In₅P₃S₃ (space group Pmm2, orthorhombic) | PET-OMat-S (machine-learned potential) | G_Hill 18.14 GPa | VRH-averaged elastic modulus E 46.32 GPa | polycrystalline Poisson's ratio ν (Hill average) 0.277 | aggregate compressional wave velocity VP 3.756 km/s | polycrystalline transverse sound velocity 2.086 km/s | θD^el 228.8 K
VCr₃ (space group Immm, orthorhombic) | r2SCAN (remark: without LO-TO splitting) | highest Γ-point phonon frequency 352 cm⁻¹
V₈NiPd₂Pt (space group C2/m, monoclinic) | HSE06 | average DOS within approximately ±0.4 eV of the Fermi level 0.745 states/eV per atom | largest normal-mode wavenumber at the simulation cell's Brillouin-zone center 319.8 cm⁻¹
RhAsTe (space group Pmn2₁, orthorhombic) | PBEsol | mean atomic volume 20.1 Å³/atom
BaHfN₂ (space group I-42d, tetragonal) | OFR2 | orientationally averaged effective hole mass (harmonic average) 0.821 m_0
AlCo3Pt2 (space group P2/m), on the lattice of FeCo3Pt2 | r2SCAN (remark: doubtful: the cells may differ in a second way, such as a distortion that only some of them made, so their differences needn't come from the stated change) | average DOS within approximately ±0.2 eV of the Fermi level 0.685 states/eV per atom | spin polarization ratio near the Fermi energy -55.20 %
AgH4MoNSe4 (space group I-4) | rMGGAC | computed minimum vertical band gap 1.548 eV
Ti₂AgCuAl₂ (space group P-6m2, hexagonal) | r2SCAN | average DOS within approximately ±0.2 eV of the Fermi level 0.912 states/eV per atom | unscreened plasma energy averaged over polarisation directions 3.814 eV | bare in-plane plasma frequency ωp,ab 2.536 eV | intraband plasma frequency ωp (E ∥ c) 5.548 eV | product of resistivity and electron mean free path, averaged over directions 10.34 10⁻¹⁶ Ω m² | resistivity–mean free path product in the basal plane 22.87 10⁻¹⁶ Ω m²
HfSc2Au (space group P4/mmm) | PBEsol | computed electronic band gap 0.00 eV
gray Se, +1.6% isotropic strain within the (11-20) plane | r2SCAN+D3(BJ) | energy difference ΔE with respect to the unstrained lattice 2.348 meV/atom | average in-plane normal stress (+ tensile, − compressive) 0.882 GPa
Hf₂ZrC₂ (space group R-3m, rhombohedral) | PET-OMAD-S (machine-learned potential) (remark: without LO-TO splitting) | highest Γ-point phonon frequency 584 cm⁻¹
CSe2 (space group Pa-3) | HSE06+D3 | density 2.726 g/cm^3 | avg. NN distance rNN 1.687 Å | lattice constant a 7.453 Å | average distance from the Se site to its first coordination shell 1.687 Å
Mo₆B₂Ge (space group P312, trigonal) | r2SCAN | density 8.219 g/cm^3 | avg. NN distance rNN 2.269 Å | lattice constant a 5.598 Å | cell parameter along the c axis 4.988 Å | avg. distance from Ge to its 6 NNs 2.435 Å | avg. distance from B to its 6 NNs 2.254 Å
Mg₃Zr (space group Cmmm, orthorhombic) | HSE06 | computed electronic band gap 0.00 eV
Al2Se2Te (space group I41md) | HSE06 | E_f -0.88 eV per atom
W₂CrSi₂C₅ (space group P3m1, trigonal) | HSE06 | computed electronic band gap 0.00 eV
B₄PAs₂Sb (space group R3m, rhombohedral), +1% isotropic strain within the (11-20) plane | PBEsol | lowest Γ-point phonon frequency excluding acoustic modes (imaginary reported as negative) 89.60 cm⁻¹
LaNiSi (space group Fdd2, orthorhombic) | r2SCAN | mean atomic volume 20.4 Å³/atom
Pb₂VO₄ (space group I4/mmm, tetragonal) | PBEsol+DMFT | maximum dynamically screened moment of a d shell in the paramagnetic state 0.721 μ_B | largest instantaneous d-shell magnetic moment 1.594 μ_B | quasiparticle mass enhancement 1/Z 2.138
Na₃TiF₇ (space group R3m, rhombohedral) | PET-MAD-S 1.6+D3(BJ) (machine-learned potential) | mean atomic volume 12.4 Å³/atom
In2BiSbTe4 (space group P2/m) | LDA (remark: without LO-TO splitting) | highest Γ-point phonon frequency 120 cm⁻¹
SrMoF6 (space group I4/m) | PBEsol | E_f -3.00 eV per atom
MgZnPb₂Br₈ (space group C2/m, monoclinic) | PET-MAD-S 1.6+D3(BJ) (machine-learned potential) | lowest Γ-point phonon frequency excluding acoustic modes (imaginary reported as negative) 31.08 cm⁻¹
AuF₃ (space group R-3m, rhombohedral) | PBEsol | mean atomic volume 17.7 Å³/atom